{"formula": "α-quartz SiO2(10-10) with 7.6 vicinal silanols per nm²", "case": "etch step (*O)3Si(OH) + HF(g) + NH3(g) → (*O)2SiF(OH) + *OH + NH3(g) (HF breaking the Si-O back bond, with NH3 as the proton's relay), 1.31 nm² cell", "xc": "r2SCAN+rVV10", "change in outward dipole moment per cell after the reaction step and removal of any gaseous product, relative to the surface before the step [e Å]": 0.09}